According to DD-PBE0 on HSE06 geometries, P substituting for Si neighboring N substituting for O in alpha-quartz SiO2 in #154 (charge +1, spin 1/2, about C1 symmetry, nucleus: O with 1 P at 1.53 Å and 1 Si at 1.68 Å, 2.53 Å from the atom with the most spin) has an isotropic ¹⁷O hyperfine coupling a of -4.77 MHz, an axial ¹⁷O hyperfine coupling b (A∥ = a + 2b) of -6.12 MHz, a quadrupole coupling eQVzz/h of ¹⁷O of -7.41 MHz and a net spin on the atom (in its Voronoi cell) of 0.029 electrons.

At the PBEsol on HSE06 geometries level, Fe substituting for Hf in m-HfO2 (charge -2, spin 2, about C1 symmetry, nucleus: O with 3 Hf at 2.09 to 2.15 Å, 2.45 Å from the atom with the most spin) shows an isotropic ¹⁷O hyperfine coupling a of -5.73 MHz, an axial ¹⁷O hyperfine coupling b (A∥ = a + 2b) of -1.68 MHz, a quadrupole coupling eQVzz/h of ¹⁷O of 1.11 MHz and a net spin on the atom (in its Voronoi cell) of 0.035 electrons.